a substrate-free HfO₂ film 8 cation layers thick, cut parallel to the (100) plane of the tetragonal P42/nmc crystal (indexed with a = 3.6 Å, b = 3.6 Å, c = 5.2 Å, coverage of 1 HCl per 37 Å² on each surface) was studied in LDA on r2SCAN+rVV10 geometries (remark: not checked against measurements; sensitive to the arrangement of H), where its magnitude of the difference between its faces' vacuum levels equals 0.00 eV.
an M-phase (P21/c) Hf₀.₅Zr₀.₅O₂ (111) film with 8 layers of metal ions and vacuum on both sides (alternating Hf and Zr planes, 4 H₂O adsorbed per 49 Å² cell on each surface) was studied in LDA on r2SCAN+rVV10 geometries (remark: not checked against measurements; sensitive to the arrangement of H), where its magnitude of the difference between its faces' vacuum levels equals 0.13 eV.
Within HSE06 on r2SCAN+rVV10 geometries, a substrate-free ZrO₂ film 6 cation layers thick, cut parallel to the (001) plane of the tetragonal P42/nmc crystal (hkl in the 3.6 × 3.6 × 5.2 Å cell setting, NH-for-O substitution at 1 per 26 Å² on each face) (remark: not checked against measurements; sensitive to the arrangement of H) is found to have a magnitude of the difference between its faces' vacuum levels of 0.00 eV and a change in ionisation energy from the bare film (from the bulk band edge, mean of both faces) of -0.99 eV.
Within r2SCAN+rVV10, the 10-cation-layer rutile (P42/mnm) TiO₂(001) slab in vacuum (4 adsorbed NH₃ per face in a 2×2 cell (84 Å²)) (remark: not checked against measurements; sensitive to the arrangement of H) is found to have a magnitude of the difference between its faces' vacuum levels of 0.01 eV and a change in ionisation energy from the bare film (from the bulk band edge, mean of both faces) of -1.98 eV.
a free-standing (-201) film of 6 cation layers cut from β (C2/m) Ga2O3 (indexed on a 12.2 × 3.0 × 5.8 Å cell, 2×1 cell, with 2 H2O taken up on each face per 45 Å² cell) was studied in LDA on r2SCAN+rVV10 geometries (remark: not checked against measurements; sensitive to the arrangement of H), where its magnitude of the difference between its faces' vacuum levels equals 0.01 eV.
the 6-cation-layer rutile (P42/mnm) SnO₂(100) slab in vacuum (2 adsorbed HF per face in a 2×1 cell (30 Å²)) was studied in LDA on r2SCAN+rVV10 geometries (remark: not checked against measurements; sensitive to the arrangement of H), where its magnitude of the difference between its faces' vacuum levels equals 0.00 eV.
Within PBEsol on r2SCAN+rVV10 geometries, a free-standing (11-20) film of 6 cation layers cut from α (corundum, R-3c) Al2O3 (indexed on a 4.8 × 4.8 × 13.0 Å cell, with 2 HCl taken up on each face per 36 Å² cell) (remark: not checked against measurements; sensitive to the arrangement of H) is found to have a magnitude of the difference between its faces' vacuum levels of 0.01 eV.